compound & space group & case & theory & remark & result \\
\hline
rock-salt lead sulfide & - & point defect Ag_Pb & DD-RSH-CAM & this method missed its lab check & most positive stable charge 0.00 e; lowest thermodynamically stable charge state -1 e \\
gas-phase reaction Ru(C2H5)Cp(CO)2 + Si(NH2)(OSiH3)3 → Ru(NH2)Cp(CO)2 + Si(OSiH3)3(CH2CH3) & - & second reactant: a molecular model of an amino group on oxide; surface modeled: silicon oxynitride & transition-state theory with Eckart tunneling on PW6B95-D3(BJ)//ωB97X-D3(BJ) & not checked against measurements; part of the path wasn't followed, so the barrier may be higher & decadic logarithm of the reaction rate constant in cm³ per molecule per second at 100 °C in the high-pressure limit -51.1; decadic logarithm of the reaction rate constant in cm³ per molecule per second at 200 °C in the high-pressure limit -44.1; decadic logarithm of the reaction rate constant in cm³ per molecule per second at 300 °C in the high-pressure limit -39.6; decadic logarithm of the reaction rate constant in cm³ per molecule per second at 400 °C in the high-pressure limit -36.4 \\
monoclinic (P21/c) HfO2 with La on 3.12% of the cation sites and P on 3.12% of the cation sites & - & stress-free, one quasi-random Hf30LaPO64 cell & DFT-r2SCAN & not checked against measurements & tr(ε_∞)/3 4.44 \\
a-GeO2 & - & reaction Ge-O + NH3 → Ge-NH2 + H-O of one molecule with one Ge-O bond, at one 1.76 Å bond picked as typical, with the attacked Ge bonded to O at 1.74, O at 1.75, O at 1.76 and O at 1.77 Å, and the leaving O to 2 Ge at an angle of 126° to the bond, in the product & r2SCAN+rVV10 & a learned potential made the glass; other bonds change too; the attacked bond doesn't fully break & distance of the departing oxygen atom from the attacked germanium atom 1.91 Å; Ge(attacked)–N(molecule) distance 2.05 Å; interatomic distance between the reacting molecule's N and the migrating H 3.34 Å; distance of the transferred hydrogen atom from the leaving oxygen atom 0.99 Å \\
Nb_Mg-doped MgZnO2 (Pmc2_1, 3.12% of Mg sites, 6.6×10^20 cm^-3) & - & ordered alloy, neutral dopants in a periodic supercell, undoped r2SCAN lattice parameters & DFT-r2SCAN & not checked against measurements & SOC-induced change in E_F − E_CBM (undoped host, rigid-band approximation, same electron concentration) 0.000 eV \\
Ru(0001)-(2×2) with 0.25 ML of O in hcp sites & - & C atom (bonded to 2 H and 2 C) of intact adsorbed CpH, coverage = 0.99/nm2 & PBEsol ΔSCF on r2SCAN+rVV10 geometries & its lab check passed, but had no case like this; a bond of the surface opens & E_B(C 1s) (E_F = 0, calibrated to one experimental line) 284.32 eV \\
Hf0.25Zr0.75O2:Ba (Pca2₁, 6.25% cation-site substitution, 3.12% of O sites vacant for charge balance) & - & zero stress, one Zr23Hf7Ba2O62 SQS supercell, coherent switching, oxygen moving across the cation planes, Pbcm pathway & HSE06 on r2SCAN+rVV10 geometries & not checked against measurements & ΔE_sw (switching barrier) 141.2 meV per formula unit \\
Sb-substituted cubic SrTiO3 (Pm-3m) ([Sb] = 1.0×10²¹ cm⁻³, 6.25% of Ti sites) & - & periodic charge-neutral doping, pristine r2SCAN lattice constants, SOC not included & TASK on r2SCAN geometries & the same calculation in HSE06 missed its lab check; forms that distort the whole host were lower & theoretical change in the gap between the host-like VBM and CBM on doping 0.202 eV \\
adsorbate-free MgO(100) & - & one impact of a neutral 15 eV Ar atom, normal-incidence trajectory aimed 0.1 Å off the highest atom (O), 0.09 Å from O at the top and 0.10 Å from Mg at depth 2.1 Å below the top, slab at 0 K, depths from the highest host atom, positive downward & r2SCAN molecular dynamics & the total energy wasn't well conserved; one trajectory, not a mean & rise in potential energy 1.3 fs into the simulation -0.03 eV; rise in potential energy 8.9 fs into the simulation 0.08 eV; rise in potential energy 16.7 fs into the simulation 1.12 eV; rise in potential energy 25.2 fs into the simulation 5.32 eV; rise in potential energy 27.3 fs into the simulation 6.10 eV; rise in potential energy 52.2 fs into the simulation 10.17 eV \\
homogeneous gas reaction in which Pt(CH3)2(CO) oxidatively adds CH3OH to afford PtH(CH3O)(CH3)2(CO) & - & - & PW6B95-D3(BJ)//ωB97X-D3(BJ) & the same calculation in ωB97M-V missed its lab check on transition metals' reaction enthalpies; a species has a lower, rearranged form; the path may end in a higher isomer of the product & Δ_rH(298 K) 55.9 kJ mol⁻¹ \\
MgCp2 adsorbed on aminated monoclinic HfO2(001), with 3.8 bridging NH2 and 3.8 bridging OH per nm² & - & coverage 0.95 × 10¹⁴ cm⁻², molecular state & HSE06-D3//r2SCAN+rVV10 & not checked against measurements; partly dissociated, with a bond stretched by over 18%; the surface is metastable, as it has a lower form & ΔE_ads (negative means binding) -1.25 eV \\
CHCHCHCHCH* formation from adsorbed cyclopentadienyl on Cu(111) & - & - & r2SCAN+rVV10//rev-vdW-DF2 & not checked against measurements & reaction energy with each species adsorbed separately 1.31 eV \\
zinc-blende aluminum antimonide & - & point defect La_Al, charge state 0, off-center La resembling a vacancy-interstitial pair, defect density 1e20 cm⁻³ & PBEsol (partly with r2SCAN force constants) + T-matrix and Boltzmann transport & the same calculation in r2SCAN missed its lab check & average phonon-defect scattering rate at 0.5 THz 0.47 ns⁻¹; average phonon-defect scattering rate at 1 THz 45 ns⁻¹; average phonon-defect scattering rate at 1.5 THz 110 ns⁻¹; average phonon-defect scattering rate at 2 THz 92 ns⁻¹; average phonon-defect scattering rate at 3 THz 76 ns⁻¹ \\
sinoite (disilicon dinitride oxide) & - & N_O–Al_Si center, charge 0, spin 1, about C1 symmetry, nucleus: N with 2 Si at 1.69 Å and 1 Al at 1.79 Å, 2.89 Å from the atom with the most spin, mean of 2 alike & DFT-HSE06 & - & ¹⁴N isotropic hyperfine coupling constant 3.40 MHz; dipolar hyperfine coupling T of ¹⁴N (A∥ = A_iso + 2T) 1.50 MHz; Voronoi atomic spin population ρ 0.051 electrons; spin-up minus spin-down s occupation in the atom's PAW sphere 0.003 electrons; local p-channel spin population (PAW-sphere projection) 0.037 electrons \\
amorphous phase of InGaZnO4 (3 K/ps quench) & - & O atom (bonded to 1 In, 1 Ga and 1 Zn; to 1 In, 1 Ga and 2 Zn without the defect; 1.95 Å from the defect) at interstitial H (charge +1; as a hydroxyl; nearest metals Ga at 2.4 Å, Zn at 2.5 Å, In at 2.9 Å, Zn at 3.0 Å and Ga at 3.3 Å) & DFT-r2SCAN & such values missed their lab check; a learned potential made the glass; the sign means little, as η is near 1 & C_Q (e²qQ/h) of ¹⁷O 2.80 MHz; asymmetry parameter of the nuclear quadrupole interaction 0.92 \\
wurtzite aluminum nitride & - & B_Al–B_Al center, charge -1, spin 1/2, about C1 symmetry, nucleus: N with 1 B at 1.58 Å and 3 Al at 1.91 to 1.92 Å, 1.58 Å from the atom with the most spin & PBEsol on HSE06 geometries & this charge is never the stable one & ¹⁴N isotropic hyperfine coupling constant 13.3 MHz; dipolar hyperfine coupling T of ¹⁴N (A∥ = A_iso + 2T) 1.86 MHz; C_Q(¹⁴N) 1.34 MHz; Voronoi atomic spin population ρ 0.047 electrons \\
second transition state in the aqueous cleavage of the Si-N bond of Si(OSiH3)3-NHSiH3 (a cluster model of silicon oxynitride) by H3PO4 with H3O⁺ & - & 3 further explicit waters, etchant at 1 mol/L, its parts already together, associative path; at this point: Si-N breaks & ωB97M-V/SMD//B3LYP-D4 & - & WBI(Si–N_leaving) 0.15; central Si atomic charge (IAO) 1.91 e; IAO partial charge of the leaving nitrogen atom -0.99 e \\
electron-impact cracking of PCl2(NiPr2) gas to PCl2⁺ + NiPr2 + 2e⁻ & - & - & r2SCAN-D4//ωB97X-D3(BJ) & not checked against measurements & thermochemical onset at 0 K 11.45 eV \\
aqueous cleavage of the Si-Si bond of SiH(OH)-SiH2 in the ring SiH(OH)(SiH2)5 (a cluster model of amorphous silicon) by HF & - & 3 added explicit waters, c(etchant) = 1 mol/L, along the associative path & LC-ωPBE-D3(BJ)/SMD//B3LYP-D4 & this method missed its lab check & Gibbs free energy of the reactant complex relative to the separated reactants at 25 °C 16.0 kJ mol⁻¹; ΔG(separated reactants → TS1) for Si-F formation with 2 H transfers at 25 °C 55.5 kJ mol⁻¹; ΔG for forming the first intermediate, an adduct, from the separate reactants at 25 °C 57.7 kJ mol⁻¹; ΔG‡ of TS2 (Si–Si scission, 25 °C) measured from the separated reactants 98.7 kJ mol⁻¹; ΔG of the second intermediate vs. separated reactants (bond broken, new group bound to the center, 25 °C) 78.8 kJ mol⁻¹; TS3 Gibbs energy vs. free reactants (2 H transfers, 25 °C) 76.5 kJ mol⁻¹ \\
a-InGaZnO (In:Ga:Zn = 2:3:1) & - & O atom (bonded to 2 In and 1 Ga; 2.71 Å from the defect) at an O vacancy holding two H (charge 0; as two H on metals; the missing O was bonded to 1 In and 2 Ga; nearest metals In at 1.9 Å, Ga at 2.0 Å, Ga at 2.5 Å, Ga at 3.2 Å and Ga at 3.6 Å) & HSE06 on r2SCAN geometries & such values missed their lab check; a learned potential made the glass; includes a lasting rearrangement of the glass & C_Q (e²qQ/h) of ¹⁷O 4.57 MHz \\
amorphous In-Ga-O with In:Ga = 2:1 & - & In atom (with a share of the trapped electrons; neighbours O at 2.18, 2.24, 2.25 and 2.36 Å; nearest metal In at 3.08 Å; 1.6 Å from the defect) at an O vacancy holding one H (charge -1; as H on metal; the missing O was bonded to 2 In and 2 Ga; nearest metals In at 1.6 Å, In at 2.0 Å, Ga at 2.2 Å, Ga at 3.0 Å and Ga at 3.3 Å) & HSE06 on r2SCAN geometries & such values missed their lab check, which had only other elements; a learned potential made the glass; it may ionize in a larger cell; metals trap two of the electrons, and in HSE06 such forms are almost never as stable as charge +1; includes a lasting rearrangement of the glass & ¹¹⁵In quadrupolar coupling constant C_Q -169 MHz; asymmetry parameter of the nuclear quadrupole interaction 0.55 \\
fluorinated (-111) surface of monoclinic ZrO2 with 18.0 F atoms per nm² & - & reaction Zr(OH)* + F* + H2O(g) → Zr(OH)2* + HF(g) at a top Zr atom (originally bonded to 6 F; already out on the surface, 6.4 Å from its lattice site), rebuilt surface geometry, in-plane cell area 1.33 nm² & rev-vdW-DF2//r2SCAN+rVV10 & not checked against measurements; a state may be metastable; includes a rearrangement of the surface; the surface has many rebuilt forms, and lower ones may exist; the surface is metastable, as it has a lower form & ΔE_rxn for the ligand-uptake step 0.04 eV \\
(101) surface of α-cristobalite SiO2 with 4.9 Q³ silanols per nm² & - & reaction La-O-H* + GaMe3 → La-O-GaMe2* + CH4 (next cycle's ligand exchange; following O-H* + LaCp3 → O-La(C5H5)2* + CpH and then O-La(C5H5)2* + H2O → O-La(C5H5)(OH)* + CpH and then O-La(C5H5)(OH)* + H2O → O-La(OH)2* + CpH; the grafted La is bonded to two O and two OH of the surface), 1.63 nm² surface cell & transition-state theory on RPBE//r2SCAN+rVV10 & r2SCAN+rVV10 missed its lab check on barriers; the starting surface has a lower form & base-10 logarithm of the forward reaction rate (s⁻¹ per vacant site) for the gaseous reactant at 1 Torr and 200 °C -8.3; base-10 logarithm of the forward reaction rate (s⁻¹ per vacant site) for the gaseous reactant at 1 Torr and 300 °C -6.8; base-10 logarithm of the forward reaction rate (s⁻¹ per vacant site) for the gaseous reactant at 1 Torr and 400 °C -5.7; base-10 log of the elementary-step rate constant, in s⁻¹, from the adsorbed initial state at 100 °C -0.2; base-10 log of the elementary-step rate constant, in s⁻¹, from the adsorbed initial state at 200 °C 2.5; base-10 log of the elementary-step rate constant, in s⁻¹, from the adsorbed initial state at 300 °C 4.3 \\
second transition state for aqueous OH⁻ cleaving the Si-Si bond of the Si model cluster Si(SiH3)F2-SiH3 & - & 2 further explicit waters, etchant at 1 mol/L, associative path; at this point: Si-Si breaks & ωB97M-V/SMD//B3LYP-D4 & - & Si-Si WBO (bond to leaving group) 0.15; central Si atomic charge (IAO) 1.58 e; IAO partial charge of the leaving silicon atom -0.27 e \\
Cr at the Mo(110)/TiN(111) coincidence interface with Ti-terminated TiN & - & interfacial solute density of one atom per 0.98 nm², 14:13 surface cells in coincidence at 0.8°, TiN side strained by 0.2% and -2.7% & RPBE & the same calculation in r2SCAN missed its lab check; an idealized interface, with no sites tried inside the TiN & effect of solute on work of separation, per solute atom, Rice-Wang (positive = cohesion-enhancing, negative = embrittling), Mo-side fracture surface carrying the solute -0.05 eV \\
scandium trialuminide (Al3Sc) & Pm-3m & V_Sc–B_i center & DFT-PBEsol & not checked against measurements & formation energy above that of the most favorable B site, at the Al-rich extreme where the formation energy of a native defect falls to zero 0.03 eV; formation energy above that of the most favorable B site, at the Sc-rich extreme where the formation energy of a native defect falls to zero 2.56 eV; formation energy above that of the most favorable B site, for chemical potentials at the middle of their allowed range 1.30 eV \\
gaseous SiH2Et2 & - & name: diethylsilane & binary-encounter-Bethe (BEB) theory on G0W0 levels//ωB97X-D3(BJ) & this method missed its lab check & maximum total EI cross section 16.4 Å² \\
antipolar o-Hf0.5Zr0.5O2 (Pbca) with Sn substituted at 6.25% of the cation sites & - & -2% biaxial strain relative to the polar phase's (111) plane, lowest-energy orientation for this phase, one Hf15Zr15Sn2O64 SQS cell & DFT-PBEsol & not checked against measurements & energy referenced to the polar Pca21 film -21.2 meV per formula unit \\
rhodium (100) surface, bare before adsorption, with 7.0 × 10¹⁴ Cl atoms/cm² adsorbed & - & reaction HCl(g) → Cl(surface) + 1/2 H2(g), surface unit cell of 1.15 nm² & RPBE//r2SCAN+rVV10 & r2SCAN+rVV10 missed its lab check; r2SCAN+rVV10's magnetism here may be an artefact & mean energy change of the reaction on going from zero to this coverage -0.64 eV \\
ZrN & Fm-3m & in tension along [221], other stresses relaxed & DFT-r2SCAN & - & volume change at 15% tensile strain 7.6 %; volume change at 17.5% tensile strain 9.0 %; volume change at 20% tensile strain 10.4 %; volume change at 22.5% tensile strain 11.7 %; volume change at 25% tensile strain 13.4 %; volume change at 27.5% tensile strain 15.3 % \\
the transition state of the gas-phase ligand exchange WOF4 + SiCl4 → WOClF3 + SiCl3F & - & singlet path & ωB97X-D3(BJ) & - & imaginary frequency ν‡ (absolute value) 121 cm^-1; Hirshfeld group charge Q of the atoms originating from the first reactant -0.09 e \\
amorphous In-Ga-O with In:Ga = 1:2 & - & O atom (bonded to 1 In and 2 Ga; 3.79 Å from the defect) at interstitial H (charge -1; as a hydroxyl; nearest metals Ga at 2.5 Å, Ga at 2.6 Å, In at 2.9 Å, In at 3.1 Å and Ga at 3.3 Å) & HSE06 on r2SCAN geometries & such values missed their lab check; a learned potential made the glass; it may ionize in a larger cell; metals trap two of the electrons, and in HSE06 such forms are almost never as stable as charge +1 & C_Q (e²qQ/h) of ¹⁷O 4.34 MHz \\